Computed values

We ran r²SCAN on the (111) surface plane of NbO-type WN and found that its γ_surf is 2.8 J/m². We ran r²SCAN on the (001) surface plane of chromium gold silicide (Cr3Au2Si6) (Immm) (non-spin-polarized) and found that its γ_surf is 1.1 J/m². We ran r²SCAN on the (114) surface plane of nickel boride (Ni5B3) (I4/mcm) (non-spin-polarized) and found that its γ_surf is 2.3 J/m². When the (001) surface plane of hafnium antimonide (Hf2Sb) (I4/mmm) is calculated with GGA-PBEsol, the γ_surf is 1.2 J/m². When the (10-1) surface of CsBiO(SO4) (P-1) is calculated with r²SCAN, the γ_surf is 0.2 J/m². When the (001) surface plane of strontium titanium nitride (SrTiN2) (P4/nmm) is calculated with r2SCAN+rVV10, the γ_surf is 0.9 J/m². When the (211) surface plane of molybdenum gallium boride (Mo2GaB2) (P4/mbm) is calculated with r²SCAN, the γ_surf is 2.3 J/m². When the (0001) surface of Ba5Ru2O9I2 (R-3m) is calculated with r2SCAN+rVV10, the γ_surf is 0.1 J/m². We ran r²SCAN on the (101) surface of ScRu2B2 (Fddd) and found that its γ_surf is 2.1 J/m². When the (001) surface of SrCa2Cu2ZnSi3 (Cmcm) is calculated with LDA, the γ_surf is 1.2 J/m². When the (211) surface of IrSe2 (Pa-3) is calculated with r²SCAN, the γ_surf is 0.5 J/m². When the (20-3) surface of Sc2Hf3Pt3Cu2Sn5 (C2) is calculated with r²SCAN, the γ_surf is 1.8 J/m². We ran r²SCAN on the (0001) surface of Ba2SrB6S12 (R-3) (another cut) (remark: perhaps lowered by a distortion) and found that its γ_surf is 0.3 J/m². When the (10-17) surface plane of Au2InAl3 intermetallic (R-3m) is calculated with r²SCAN, the γ_surf is 0.9 J/m². We ran r²SCAN on the (100) surface plane of Cs3 N8 Si2 W2 (P-4m2) and found that its γ_surf is 1.0 J/m². We ran r2SCAN+rVV10 on the (101) surface of Be4As2O (I-42d) and found that its γ_surf is 0.6 J/m². We ran r²SCAN on the (001) surface plane of zirconium zinc silicide (Zr3Zn2Si3) (Pmma) and found that its γ_surf is 1.0 J/m². We ran r²SCAN on the (110) surface plane of titanium osmium germanide (Ti3Os5Ge2) (P4/mbm) (remark: perhaps lowered by a distortion) and found that its γ_surf is 1.9 J/m². When the (210) surface of La3BSb (Pm-3m) is calculated with r²SCAN, the γ_surf is 0.8 J/m². When the (21-30) surface plane of ThNi5 intermetallic (P6/mmm) is calculated with r²SCAN, the γ_surf is 2.2 J/m². We ran r2SCAN+rVV10 on the (01-15) surface plane of Cs4 Ge1 I12 Mg3 (R-3m) and found that its γ_surf is 0.2 J/m². We ran r²SCAN on the (11-22) surface plane of As1 Cu1 Ra4 S3 (P6_3/mmc) (remark: perhaps lowered by a distortion) and found that its γ_surf is 0.6 J/m². When the (201) surface plane of Ba5Ga2 intermetallic (Ibam) is calculated with r2SCAN+rVV10, the γ_surf is 0.5 J/m². We ran r²SCAN on the (110) surface plane of copper zinc aluminum selenide (CuZn2AlSe4) (I-42m) and found that its γ_surf is 0.5 J/m². We ran GGA-PBEsol on the (110) surface plane of cubic perovskite YRh3B and found that its γ_surf is 2.4 J/m². We ran r²SCAN on the (11-20) surface plane of Eu2Pd3Ag14 intermetallic (R-3m) and found that its γ_surf is 1.0 J/m². We ran r²SCAN on the (10-11) surface plane of PmAl3 intermetallic (R-3m) and found that its γ_surf is 1.2 J/m². When the (110) surface of La3SnO (Pm-3m) is calculated with r2SCAN+rVV10, the γ_surf is 1.1 J/m². When the (001) surface plane of KY2Au4 intermetallic (I4/mmm) is calculated with r²SCAN, the γ_surf is 0.4 J/m². When the (001) surface plane of magnesium sulfide (MgS) (P4/m) is calculated with r²SCAN, the γ_surf is 0.7 J/m². When the (401) surface plane of zinc titanium oxide (Zn3Ti2O7) (Cmc2_1) is calculated with r²SCAN, the γ_surf is 1.2 J/m². We ran GGA-PBEsol on the (023) surface plane of Ca1 F1 O3 Sc2 (Cmcm) and found that its γ_surf is 0.9 J/m².